Calculated properties

Calculations on GaN (wurtzite), Ca content 8.33% and Hf content 8.33% of cation sites ((0001) film, ε_xx = ε_yy = +2%, single SQS cell (Ga40Ca4Hf4N48), lowest unconstrained switching pathway found, 48 f.u. switched) with r²SCAN+rVV10 (remark: not checked against measurements) yield a transition-state energy for polarization switching, relative to the initial polar state of 83.2 meV per formula unit.
With HSE06 on r²SCAN+rVV10 geometries, we obtain for Hf0.5Zr0.5O2:(Y,Mo) in the polar Pca2₁ phase, on 12.5% and 6.25% of cation sites respectively (stress-free, one SQS (Hf13Zr13Y4Mo2O64), homogeneous switching, polar layers become spacers and spacers become polar) (remark: not checked against measurements) a transition-state energy for polarization switching, relative to the initial polar state of 18.9 meV per formula unit.
Calculations on AlN (wurtzite), Ca content 8.33% and Hf content 8.33% of cation sites ((0001) epitaxial film, biaxial strain of -1%, alloy modelled by one Al40Ca4Hf4N48 SQS, spatially uniform P reversal passing through hexagonal BN-like layers) with r²SCAN (remark: not checked against measurements) yield a transition-state energy for polarization switching, relative to the initial polar state of 440.1 meV per formula unit, an energy of the switched state relative to the initial state, with the dopant sites unchanged of 17.3 meV per formula unit and a P_sp (half the switching charge along c) of 127.8 μC cm⁻².
Calculations on polar orthorhombic (Pca21) Hf0.75Zr0.25O2 with uncompensated vacancies on 6.25% of the O sites (stress-free, one quasi-random Hf24Zr8O60 cell, uniform polarization reversal with oxygen crossing the cation planes, through Pbcm) with LDA (remark: not checked against measurements) yield a transition-state energy for polarization switching, relative to the initial polar state of 107.2 meV per formula unit, an energy of the switched state relative to the initial state, with the dopant sites unchanged of 6.9 meV per formula unit and a P_sp (half the switching charge along c) of 63.6 μC cm⁻².
With PBEsol, we obtain for Ca-substituted wurtzite ZnO (25% cation-site substitution) ((0001) epitaxial film, biaxial strain of +1%, alloy modelled by one Zn36Ca12O48 SQS, spatially uniform P reversal passing through hexagonal BN-like layers) (remark: not checked against measurements) a transition-state energy for polarization switching, relative to the initial polar state of 130.9 meV per formula unit, an energy of the switched state relative to the initial state, with the dopant sites unchanged of 4.6 meV per formula unit and a P_sp (half the switching charge along c) of 66.9 μC cm⁻².
Calculations on polar orthorhombic (Pca21) ZrO2 with Sc on 3.12% of the cation sites and Cl on 1.56% of the anion sites (stress-free, one quasi-random Zr31ScO63Cl cell, uniform polarization reversal through the tetragonal structure) with r²SCAN (remark: not checked against measurements) yield a transition-state energy for polarization switching, relative to the initial polar state of 51.8 meV per formula unit, an energy of the switched state relative to the initial state, with the dopant sites unchanged of 9.2 meV per formula unit and a P_sp (half the switching charge along c) of 50.8 μC cm⁻².
Calculations on polar orthorhombic (Pca21) Hf0.5Zr0.5O2 with Ce on 12.5% of the cation sites ((001) film at +2% biaxial strain, one quasi-random Hf14Zr14Ce4O64 cell, lowest unconstrained path found for polarization reversal in 32 formula units) with PBEsol (remark: not checked against measurements; the path passes a structure below both polar states) yield a transition-state energy for polarization switching, relative to the initial polar state of 11.4 meV per formula unit.
With HSE06 on r²SCAN+rVV10 geometries, we obtain for wurtzite Al0.75Sc0.25N with 8.33% of the anions replaced by As (zero external stress, single Al36Sc12N44As4 SQS cell, concerted ferroelectric switching via layered hexagonal geometry) (remark: not checked against measurements) a transition-state energy for polarization switching, relative to the initial polar state of 234.7 meV per formula unit.
Calculations on polar orthorhombic (Pca21) HfO2 with La on 6.25% of the cation sites and Nb on 6.25% of the cation sites ((001) film at -2% biaxial strain, one quasi-random Hf28La2Nb2O64 cell, lowest unconstrained path found for polarization reversal in 32 formula units) with r²SCAN (remark: not checked against measurements) yield a transition-state energy for polarization switching, relative to the initial polar state of 31.2 meV per formula unit.
With PBEsol, we obtain for Cd-substituted wurtzite ZnO (25% cation-site substitution) ((0001) film, ε_xx = ε_yy = -1%, single SQS cell (Zn36Cd12O48), lowest unconstrained switching pathway found, 48 f.u. switched) (remark: not checked against measurements) a transition-state energy for polarization switching, relative to the initial polar state of 57.7 meV per formula unit.
Calculations on polar orthorhombic (Pca21) ZrO2 with La on 3.12% of the cation sites, Sc on 3.12% of the cation sites and compensating vacancies on 1.56% of the O sites (stress-free, one quasi-random Zr30LaScO63 cell, uniform polarization reversal with the polar and spacer layers swapping roles) with HSE06 on r²SCAN+rVV10 geometries (remark: not checked against measurements) yield a transition-state energy for polarization switching, relative to the initial polar state of 36.7 meV per formula unit.
Calculations on polar orthorhombic (Pca21) Hf0.75Zr0.25O2 with Ca on 3.12% of the cation sites and compensating vacancies on 1.56% of the O sites (stress-free, one quasi-random Hf23Zr8CaO63 cell, uniform polarization reversal through the tetragonal structure) with PBEsol (remark: not checked against measurements) yield a transition-state energy for polarization switching, relative to the initial polar state of 54.1 meV per formula unit, an energy of the switched state relative to the initial state, with the dopant sites unchanged of 14.9 meV per formula unit and a P_sp (half the switching charge along c) of 50.0 μC cm⁻².
With r²SCAN+rVV10, we obtain for ZrO2:(Mg,Ta) in the polar Pca2₁ phase, on 3.12% and 6.25% of cation sites respectively (zero stress, single Zr29Ta2MgO64 SQS, lowest-energy unconstrained switching path found, 32 f.u. reversed) (remark: not checked against measurements) a transition-state energy for polarization switching, relative to the initial polar state of 35.0 meV per formula unit.
Calculations on polar orthorhombic (Pca21) Hf0.75Zr0.25O2 with Y on 12.5% of the cation sites and compensating vacancies on 3.12% of the O sites (zero stress, single Hf21Zr7Y4O62 SQS, lowest-energy unconstrained switching path found, 32 f.u. reversed) with r²SCAN (remark: not checked against measurements; its saddle is one of uniform reversal) yield a transition-state energy for polarization switching, relative to the initial polar state of 33.5 meV per formula unit.
Calculations on polar orthorhombic (Pca21) HfO2 with Sc on 6.25% of the cation sites and compensating vacancies on 1.56% of the O sites (Hf30Sc2O63 SQS (one configuration), (001) film strained biaxially by +2%, collective polarization reversal, anions crossing the cation planes, Pbcm-mediated) with LDA (remark: not checked against measurements) yield a transition-state energy for polarization switching, relative to the initial polar state of 157.6 meV per formula unit, an energy of the switched state relative to the initial state, with the dopant sites unchanged of 2.0 meV per formula unit and a P_sp (half the switching charge along c) of 67.8 μC cm⁻².
Calculations on polar Pca2₁ Hf0.5Zr0.5O2 with cation-site Y and anion-site F fractions of 3.12% and 1.56% respectively (fully relaxed, one Zr16Hf15YO63F SQS, uniform switching through the tetragonal P4_2/nmc structure) with HSE06 on r²SCAN+rVV10 geometries (remark: not checked against measurements) yield a transition-state energy for polarization switching, relative to the initial polar state of 57.8 meV per formula unit.